Computed values

crystal; space group; system; method; remark; substitution energy [eV]
TiCoNiGa; No. 216; hafnium replacing titanium (HfTi), 1-in-8 replacement; r2SCAN; -; 0.3
Ga4AlN2P3; No. 160; lead replacing gallium (PbGa) (site 3 of 4), 1-in-12 replacement; r2SCAN+SOC; doubtful: it includes the strain energy of another functional's geometry; 1.2
ZrGe2O6; No. 15; tin replacing zirconium (SnZr), 1-in-4 replacement; r2SCAN+D3(BJ); -; 5.8
SrTaIr2Al; No. 119; silicon replacing aluminum (SiAl), 1-in-5 replacement; PBEsol; -; 0.0
RhPd2Cu5; Fmmm; Zn substituting for Rh, 1 in 4; PBEsol; -; -1.1
CaPt5Sb; No. 2; tin replacing antimony (SnSb), 1-in-6 replacement; r2SCAN; doubtful: it includes the strain energy of another functional's geometry; 0.0
In3Ga3PSb5; Cm; Hg substituting for In (next to 1 P and 3 Sb), 1 in 9; PET-OMat-S (machine-learned potential); -; 0.6
Ni6AuIn4Bi; No. 187; cadmium replacing indium (CdIn) (site 2 of 3), 1-in-12 replacement; PET-OMat-S (machine-learned potential); -; 0.5
Sr2Mg3Ag2; C2/m; Au substituting for Mg (next to 4 Ag and 2 Mg), 1 in 12; HSE06; doubtful: it includes the strain energy of another functional's geometry; -0.6
In3Ga2AsSb4; No. 1; silicon replacing indium (SiIn) (next to 1 As and 3 Sb), 1-in-9 replacement; PET-MAD-S 1.6 (machine-learned potential); -; 1.0
Mg2Pt3Al; No. 65; cadmium replacing magnesium (CdMg) (site 3 of 3), 1-in-12 replacement; r2SCAN; -; 0.9
Au2Ag7Sn3; No. 38; gallium replacing tin (GaSn) (next to 6 Ag and 6 Sn), 1-in-9 replacement; r2SCAN; doubtful; -0.4
Nb3Te4; No. 176; bismuth replacing niobium (BiNb), 1-in-12 replacement; r2SCAN; -; 2.6
Cd4Hg2Se5Te; No. 156; aluminum replacing mercury (AlHg) (site 2 of 2), 1-in-6 replacement; r2SCAN+D3(BJ); doubtful: it includes the strain energy of another functional's geometry; -1.1
MgCd5S6; No. 146; zinc replacing cadmium (ZnCd) (site 3 of 3), 1-in-20 replacement; r2SCAN-L; doubtful: it includes the strain energy of another functional's geometry; -0.2
ZrSe2; No. 194; iodine replacing selenium (ISe) (site 2 of 2), 1-in-24 replacement; r2SCAN+D3(BJ); -; 0.0
AuSnSb; No. 146; zinc replacing gold (ZnAu) (site 1 of 3), 1-in-12 replacement; r2SCAN; -; 0.2
ilmenite-type CaSnO3; -; strontium replacing calcium (SrCa), 1-in-6 replacement; HSE06; -; 0.4
Sc6Ge2PS3; No. 2; oxygen replacing sulfur (OS) (site 1 of 2), 1-in-9 replacement; r2SCAN+rVV10; -; -0.4
Sr2AlBiO6; No. 14; germanium replacing aluminum (GeAl), 1-in-4 replacement; r2SCAN+D3(BJ)-ATM; -; 3.5
fluorite-type AuIn2; -; titanium replacing gold (TiAu), 1-in-8 replacement; r2SCAN+SOC; -; 1.7
TiAl3-type HfGa3; -; indium replacing gallium (InGa) (site 2 of 2), 1-in-27 replacement; LDA; doubtful: it includes the strain energy of another functional's geometry; 0.4
In3Ga4AsSb6; No. 8; germanium replacing antimony (GeSb) (site 1 of 6), 1-in-18 replacement; PBEsol; -; 0.4
Ti3Ag; No. 129; gold replacing silver (AuAg), 1-in-8 replacement; r2SCAN; -; -0.7